Within LAK on r²SCAN geometries, a Zn atom (bonded to 5 O at 2.01 to 2.30 Å) in amorphous indium zinc oxide with an atomic In:Zn ratio of 1:3 (melt-quench model no. 6, without defects) (remark: such values missed their lab check; a learned potential made the glass) is found to have a ⁶⁷Zn NMR quadrupolar coupling parameter C_Q of -14.8 MHz.